r2SCAN-D4/SMD//B3LYP-D4 with no outer waters predicts that the aqueous conversion of [ScF(OH)(H2O)4]⁺ (octahedral, singlet) to [ScF(OH)(H2O)5]⁺ (pentagonal bipyramidal, singlet) (balanced by liquid water) (remark: not checked against measurements) has a standard Gibbs energy change at 25 °C of 15.6 kJ/mol.

ωB97M-V/SMD//B3LYP-D4 with 12 explicit outer waters and a learned potential's vibrations predicts that the aqueous conversion of [Ni(C6H6O7)(H2O)3] (octahedral, triplet, ligand bound by 1 alcohol OH and 2 carboxyl O, protonated at carboxyl O and coordinated alcohol O) to [Ni(C6H6O7)(H2O)5] (octahedral, triplet, ligand bound by 1 carboxyl O, protonated at alcohol O and carboxyl O) (balanced by liquid water; ligand, in any protonation state: citrate) (remark: not checked against measurements; unsure by about 10 kJ/mol) has a standard Gibbs energy change at 25 °C of 22.0 kJ/mol.

ωB97M-V/SMD//B3LYP-D4 with 12 explicit outer waters and a learned potential's vibrations gives the aqueous conversion of [TiO(H3PO4)(H2O)4]²⁺ (octahedral, singlet, ligand bound by 1 phosphoryl O, protonated at phosphoryl O ×3) to [TiO(H3PO4)(H2O)5]²⁺ (pentagonal bipyramidal, singlet, ligand bound by 1 phosphoryl O, protonated at phosphoryl O ×3) (balanced by liquid water; ligand, in any protonation state: phosphate) (remark: not checked against measurements; unsure by about 10 kJ/mol) a standard Gibbs energy change at 25 °C of 42.0 kJ/mol.

LC-ωPBE-D3(BJ)/SMD//B3LYP-D4 with no outer waters predicts that the aqueous conversion of [Zr(C3H2O4)(OH)3(H2O)]⁻ (distorted octahedral, singlet, ligand bound by 2 carboxyl O) to [Zr(C3H2O4)(OH)3(H2O)2]⁻ (octahedral, singlet, ligand bound by 1 carboxyl O) (balanced by liquid water; ligand, in any protonation state: malonate) (remark: not checked against measurements) has a standard Gibbs energy change at 25 °C of 24.9 kJ/mol.

PBE0-D3(BJ)/SMD//B3LYP-D4 with no outer waters gives the aqueous conversion of [In(C2H3O2)(OH)(H2O)4]⁺ (octahedral, singlet, ligand bound by 1 carboxyl O) to [In(C2H3O2)(OH)(H2O)4]⁺ (pentagonal bipyramidal, singlet, ligand bound by 2 carboxyl O) (ligand, in any protonation state: acetate) (remark: not checked against measurements) a standard Gibbs energy change at 25 °C of 10.8 kJ/mol.

r2SCAN-D4/SMD//B3LYP-D4 with no outer waters gives the aqueous conversion of [Ga(SO3)(H2O)5]⁺ (octahedral, singlet, ligand bound by 1 O) to [Ga(SO3)(H2O)4]⁺ (octahedral, singlet, ligand bound by 2 O) (balanced by liquid water; ligand, in any protonation state: sulfite) (remark: not checked against measurements) a standard Gibbs energy change at 25 °C of 12.7 kJ/mol.

LC-ωPBE-D3(BJ)/SMD//B3LYP-D4 with no outer waters predicts that the aqueous conversion of [Ba(OH)(H2O)7]⁺ (distorted dodecahedral, singlet) to [Ba(OH)(H2O)6]⁺ (capped octahedral, singlet) (balanced with H2O(l)) (remark: not checked against measurements) has a standard Gibbs energy change at 25 °C of -1.8 kJ/mol.

LC-ωPBE-D3(BJ)/SMD//B3LYP-D4 with no outer waters gives the aqueous conversion of [Y(C3H2O4)(H2O)5]⁺ (capped trigonal prismatic, singlet, ligand bound by 2 carboxyl O) to [Y(C3H2O4)(H2O)8]⁺ (tricapped trigonal prismatic, singlet, ligand bound by 1 carboxyl O) (balanced by liquid water; ligand, in any protonation state: malonate) (remark: not checked against measurements) a standard Gibbs energy change at 25 °C of 46.9 kJ/mol.

ωB97M-V/SMD//B3LYP-D4 with no outer waters gives the aqueous conversion of [Ca(H3SiO4)(H2O)6]⁺ (pentagonal bipyramidal, singlet, ligand bound by 1 O, protonated at O ×3) to [Ca(H3SiO4)(H2O)7]⁺ (square antiprismatic, singlet, ligand bound by 1 O, protonated at O ×3) (balanced by liquid water; ligand, in any protonation state: silicate) (remark: not checked against measurements) a standard Gibbs energy change at 25 °C of 8.0 kJ/mol.

LC-ωPBE-D3(BJ)/SMD//B3LYP-D4 with no outer waters gives the aqueous conversion of [Mn(C2O4)(H2O)4] (octahedral, sextet, ligand bound by 2 carboxyl O) to [Mn(C2O4)(H2O)3] (trigonal bipyramidal, sextet, ligand bound by 2 carboxyl O) (balanced by liquid water; ligand, in any protonation state: oxalate) (remark: not checked against measurements) a standard Gibbs energy change at 25 °C of 7.5 kJ/mol.

ωB97M-V/SMD//B3LYP-D4 with no outer waters gives the aqueous conversion of [Ga(C2H8N2)(H2O)4]³⁺ (octahedral, singlet, ligand bound by 2 amine N) to [Ga(C2H9N2)(OH)(H2O)4]³⁺ (octahedral, singlet, ligand bound by 1 amine N, protonated at amine N) (balanced by liquid water; ligand, in any protonation state: ethylenediamine) (remark: not checked against measurements) a standard Gibbs energy change at 25 °C of 10.3 kJ/mol.

LC-ωPBE-D3(BJ)/SMD//B3LYP-D4 with no outer waters predicts that the aqueous conversion of [TiO(H3SiO4)(OH)2]⁻ (tetrahedral, singlet, ligand bound by 1 O, protonated at O ×3) to [Ti(H3SiO4)(OH)4]⁻ (trigonal bipyramidal, singlet, ligand bound by 1 O, protonated at O ×3) (balanced by liquid water; ligand, in any protonation state: silicate) (remark: not checked against measurements) has a standard Gibbs energy change at 25 °C of 24.4 kJ/mol.

LC-ωPBE-D3(BJ)/SMD//B3LYP-D4 with no outer waters gives the aqueous conversion of [Co(C2H4O7P2)(H2O)3]⁻ (octahedral, quintet, ligand bound by 1 alcohol O and 2 phosphoryl O, protonated at phosphoryl O) to [Co(C2H4O7P2)(H2O)4]⁻ (octahedral, singlet, ligand bound by 1 alcohol O and 1 phosphoryl O, protonated at phosphoryl O) (balanced by liquid water; ligand, in any protonation state: 1-hydroxyethane-1,1-diphosphonate) (remark: not checked against measurements; a ligand is largely a radical, so the oxidation state is only formal) a standard Gibbs energy change at 25 °C of 30.4 kJ/mol.

LC-ωPBE-D3(BJ)/SMD//B3LYP-D4 with no outer waters gives the aqueous conversion of [Ce(C2H4NO2)2(H2O)5]⁺ (tricapped trigonal prismatic, doublet, ligand bound by 2 amine N and 2 carboxyl O) to [Ce(C2H4NO2)2(H2O)6]⁺ (capped square antiprismatic, doublet, ligand bound by 1 amine N and 2 carboxyl O) (balanced by liquid water; ligand, in any protonation state: glycinate) (remark: not checked against measurements) a standard Gibbs energy change at 25 °C of 15.2 kJ/mol.

r2SCAN-D4/SMD//B3LYP-D4 with no outer waters gives the aqueous conversion of [PbCl(H2O)3]⁺ (distorted seesaw, singlet) to [PbCl(H2O)4]⁺ (square pyramidal, singlet) (balanced by liquid water) (remark: not checked against measurements) a standard Gibbs energy change at 25 °C of 5.3 kJ/mol.

ωB97M-V/SMD//B3LYP-D4 with 12 explicit outer waters and a learned potential's vibrations predicts that the aqueous conversion of [Y(C2H5O7P2)(OH)(H2O)6]⁻ (square antiprismatic, singlet, ligand bound by 1 phosphoryl O, protonated at alcohol O and phosphoryl O) to [Y(C2H5O7P2)(OH)(H2O)6]⁻ (capped square antiprismatic, singlet, ligand bound by 2 phosphoryl O, protonated at alcohol O and phosphoryl O) (ligand, in any protonation state: 1-hydroxyethane-1,1-diphosphonate) (remark: not checked against measurements; unsure by about 10 kJ/mol) has a standard Gibbs energy change at 25 °C of 39.0 kJ/mol.